When an O atom (bonded to 1 In and 2 Ga; 2.71 Å from the defect) at an O vacancy (charge 0; the missing O was bonded to 3 In and 1 Ga; nearest metals Ga at 1.6 Å, In at 2.1 Å, In at 2.6 Å, In at 2.6 Å and Ga at 3.6 Å) in a-In-Ga-O (cation ratio In:Ga = 1:1) is calculated with LAK on r2SCAN geometries (remark: such values missed their lab check; a learned potential made the glass), the electric quadrupole coupling constant C_Q of the O-17 nucleus is 4.62 MHz.